{"compound": "bixbyite indium sesquioxide", "space_group": "Ia-3", "system": "C_O-V_O complex, charge +1, spin 1/2, about C1 symmetry, nucleus: In with 5 O at 2.12 to 2.23 Å and 1 C at 2.45 Å, 2.45 Å from the atom with the most spin", "method": "HSE06", "remark": "this charge is never the stable one; the isotropic part lacks core polarization", "smallest-magnitude principal value of the ¹¹⁵In hyperfine tensor [MHz]": 288, "intermediate-magnitude principal value of the ¹¹⁵In hyperfine tensor [MHz]": 289, "largest-magnitude principal component of the indium-115 hyperfine interaction [MHz]": 399}
{"compound": "monoclinic indium gallium zinc oxide", "space_group": "P2/m", "system": "point defect S_O, Ga and Zn ordered in rows, charge +1, spin 1/2, on the O site with 2 Ga and 2 Zn at a mean 2.03 Å, about Cs symmetry, nucleus: In with 6 O at 2.12 to 2.26 Å, 3.38 Å from the atom with the most spin", "method": "HSE06", "remark": "this charge is never the stable one; the isotropic part lacks core polarization", "smallest-magnitude principal value of the ¹¹⁵In hyperfine tensor [MHz]": -23.9, "intermediate-magnitude principal value of the ¹¹⁵In hyperfine tensor [MHz]": -24.2, "largest-magnitude principal component of the indium-115 hyperfine interaction [MHz]": -25.8}